fluorinated rutile SnO2(110), with 9.3 F per nm², reaction Sn* + 4 F* + 3 HCOOH(g) → Sn vacancy + SnF(HCOO)3(g) + 3 HF(g) at a top Sn atom (originally bonded to 5 O and 1 F), 1.29 nm² cell
functional: r2SCAN+rVV10
remark: this method missed its lab check on which materials etch; sensitive to the slab's thickness
energy change of the overall reaction per etched atom: 5.34 eV

zinc-blende GaAs in F-43m, Pt on Ga's site, charge +1, spin 1, about Cs symmetry, nucleus: As with 4 Ga at 2.45 to 2.46 Å, 6.16 Å from the atom with the most spin, mean of 2 alike
functional: PBEsol on HSE06 geometries
remark: the ground state is unsure; sensitive to the k-mesh; rough, as it's sensitive to the k-mesh
arsenic-75 quadrupolar coupling constant C_Q: 8.72 MHz

periclase (magnesia), point defect Pt_Mg, charge +1, spin 1/2, about D4h symmetry, nucleus: Pt with 6 O at 2.06 to 2.26 Å, part of the defect and with the most spin
functional: HSE06
remark: transition-metal guests' couplings missed their lab check; the orbital term is left out, and may be large
axial component (A_∥ − A_iso)/2 of the ¹⁹⁵Pt hyperfine tensor: 241 MHz

H transfer to the surface (SiH2I2* → SiHI2* + H*) on the Si-terminated C54-TiSi2(111) slab with a preadsorbed Si adlayer of 8.8 atoms nm⁻², 1.36 nm² cell
functional: r2SCAN+rVV10//rev-vdW-DF2
remark: not checked against measurements
ΔE_rxn (species adsorbed separately): -0.79 eV

the reaction CH2CHCH2* → CH2CCH2* + H* on Si-terminated NiSi2(111) precovered with 2.6 Si per nm², 1.15 nm² cell
functional: harmonic transition-state theory on RPBE//rev-vdW-DF2
remark: the surface itself rearranges
log10(k_f/s⁻¹) at 200 °C: 0.4
log10(k_f/s⁻¹) at 300 °C: 2.8
log10(k_f/s⁻¹) at 400 °C: 4.6
log₁₀(k_−1/s⁻¹), reverse step, per site with θ = 1 for each reacting adsorbate, T = 300 °C: 0.2

a-InGaO (In:Ga = 3:1), Ga atom (neighbours O at 1.81, 1.87 and 1.87 Å; H at 1.56 Å; nearest metal Ga at 3.04 Å; 1.56 Å from the defect) at an O vacancy holding one H (charge -1; as H on metal; the missing O was bonded to 2 In and 2 Ga; nearest metals Ga at 1.8 Å, In at 2.3 Å, In at 2.6 Å, Ga at 3.4 Å and Ga at 3.5 Å)
functional: r2SCAN
remark: such values missed their lab check; a learned potential made the glass; the structure isn't a minimum in HSE06; it may ionize in a larger cell; metals trap two of the electrons, and in HSE06 such forms are almost never as stable as charge +1; includes a lasting rearrangement of the glass
⁷¹Ga quadrupole coupling C_Q (eQV_zz/h): 20.1 MHz
EFG tensor asymmetry: 0.70

amorphous multicomponent oxide with In, Ga and Zn cations in a mole ratio of 2:1:1, O atom (bonded to 1 In, 1 Ga and 2 Zn; 3.03 Å from the defect) at an O vacancy holding one H (charge -1; as H on metal; the missing O was bonded to 3 In and 1 Zn; nearest metals In at 1.8 Å, In at 2.1 Å, Zn at 2.2 Å, In at 2.3 Å and Ga at 3.2 Å)
functional: r2SCAN
remark: such values missed their lab check; a learned potential made the glass; it may ionize in a larger cell; metals trap two of the electrons, and in HSE06 such forms are almost never as stable as charge +1
¹⁷O C_Q: 4.45 MHz
EFG tensor asymmetry: 0.47

monoclinic zirconium dioxide, Ta_Zr-Ga_Zr associate, charge -1, spin 1/2, about C1 symmetry, nucleus: Zr with 7 O at 2.06 to 2.33 Å, 3.27 Å from the atom with the most spin
functional: r2SCAN on HSE06 geometries
remark: hardly checked against measurements for such a metal; the isotropic part lacks core polarization; in a test radical the isotropic part was over 25% off the all-electron value
⁹¹Zr anisotropic hyperfine coupling constant b (A∥ = a + 2b): 2.09 MHz

interstitial H in amorphous In2O3 (in cells of 150 atoms), mean over samples
functional: DD-PBE0 + transition-state theory with r2SCAN prefactors
remark: a learned potential made the glass; the activation energy is too high, to judge by measurements on In-Ga-Zn oxides
activation energy E_a for diffusion of the defect with charge +1 between 100 and 400 °C: 1.27 eV

monoclinic gallium(III) oxide, point defect Os_Ga, charge +2, spin 3/2, on the Ga site with 6 O at a mean 2.00 Å, about Cs symmetry, nucleus: Ga with 4 O at 1.81 to 1.90 Å, 3.41 Å from the atom with the most spin, mean of 2 alike
functional: DD-PBE0 on HSE06 geometries
remark: the isotropic part lacks core polarization
isotropic hf interaction constant a of ⁶⁹Ga: 11.9 MHz
anisotropic part (A∥ − a_iso)/2 of the ⁶⁹Ga hyperfine interaction: 1.54 MHz

IGZO in P2/m, point defect W_Ga, Ga and Zn ordered in rows, charge +1, spin 1, about Cs symmetry, nucleus: Zn with 4 O at 1.95 to 2.03 Å, 3.24 Å from the atom with the most spin, mean of 2 alike
functional: DD-PBE0 on HSE06 geometries
spin density integrated over the atom's Voronoi cell: 0.005 electrons

gas-phase dissociative ionization e⁻ + SeH(NEt2) → Se(NEt2)⁺ + H + 2 e⁻
functional: CCSD(T)//ωB97X-D3(BJ)
remark: not checked against measurements
E_th (thermochemical, 0 K): 10.12 eV